Calculated properties

Crystal  Space group  Method  Excess enthalpy over a mechanical mixture of I41/amd VB and I41/amd NbB [meV per atom]
NbVB2  I41md, #109  PET-OMat-S (machine-learned potential)  55.23